Simulation summary

Crystal  Space group  System  Theory  Result
Al$_{2}$MgS$_{2}$Se$_{2}$  P1  -  HSE06  lattice constant a 5.647 Å; lattice constant b 5.681 Å; lattice constant c 6.518 Å; density 2.975 g/cm³; mean distance to the nearest neighbour 2.328 Å; mean distance from Al to its 4 nearest neighbours 2.328 Å
Ga5AlSb6  Pm  -  r2SCAN  lattice constant a 7.516 Å; lattice constant b 4.346 Å; lattice constant c 10.62 Å
F$_{3}$KOTe  P2$_{1}$  vanadium replacing tellurium, 1 out of 4  PBEsol  lattice constant a 5.738 Å; lattice constant b 5.234 Å; lattice constant c 7.606 Å; mean distance from the doped site to its 4 nearest neighbours 1.812 Å; change in volume per atom 1.926 %
tetragonal zircon BiVO4  I41/amd  Hf substituting for V, 25% Hf  r2SCAN  lattice constant a 7.303 Å; lattice constant c 6.539 Å; mean distance from the doped site to its 4 nearest neighbours 1.939 Å; change in volume per atom 1.517 %